Simulation summary

Calculations on tetragonal K2TeBr4I2 (I4/m, tetragonal) with PBEsol (remark: without LO-TO splitting) yield a highest Γ-point phonon frequency of 182 1/cm.
Calculations on rhombohedral B4N2PAs (R3m, rhombohedral) (-0.5% uniaxial deformation along [0001]) with PET-MAD-S 1.6 (machine-learned potential) yield an elastic strain energy of 0.401 meV atom⁻¹ and a tension-positive uniaxial stress of -2.854 GPa.
Calculations on monoclinic MnCoNi10 (C2/m, monoclinic) with HSE06 yield a net magnetization of 1.09 μB/atom.
With Stillinger-Weber (force field), we obtain for monoclinic Hg4Se2STe (Pm, monoclinic) a cell volume per atom of 28.6 A^3/atom.
With PBEsol, we obtain for rhombohedral C3Si5Ge8 (R3m, rhombohedral) a lowest q = 0 optical phonon frequency ν_opt (minus sign if imaginary) of 43.04 1/cm.
With PBEsol, we obtain for orthorhombic Ga2AlBP4 (Amm2, orthorhombic) (-3% uniaxial deformation along [010]) a cell volume per atom of 17.6 A^3/atom.
Calculations on cubic MgTiF6 (Fm-3m, cubic) with r2SCAN+D3(BJ) (remark: without LO-TO splitting) yield a highest Γ-point phonon frequency of 687 1/cm.
With r²SCAN, we obtain for cubic SrPd4In (F-43m, cubic) an electron-phonon coupling parameter of 0.587 and a mean free path of electrons at 300 K of 3.956 nm.
With PBEsol, we obtain for cubic Cu3GeN (Pm-3m, cubic) a bulk elastic modulus of 144 GPa.
Calculations on tetragonal ordered Hf0.5Zr1.5Hg (P4mm, tetragonal) (lattice parameters set to HfZr3Pt2 values) with PET-OMAD-S (machine-learned potential) yield a lowest q = 0 optical phonon frequency ν_opt (minus sign if imaginary) of 77.76 1/cm.
Calculations on rhombohedral Bi3AsSe6 (R3m, rhombohedral) with rev-vdW-DF2 yield a theoretical smallest direct gap of 0.190 eV.
Calculations on trigonal CaPbWO6 (P312, trigonal) with PBEsol (remark: doubtful) yield a directionally averaged hole effective mass (harmonic mean) of 3.912 m0.